Compound & Space group & Case & Theory & Remark & Heat of formation [eV/atom] \\
\hline
In2Ga2NiLu3Ge & Amm2 & - & PBEsol & - & -0.58 \\
ZrSnSe4 & P21/m & sheet, 1 layer & r2SCAN+rVV10 & doubtful: it includes the strain energy of another functional's geometry & -0.92 \\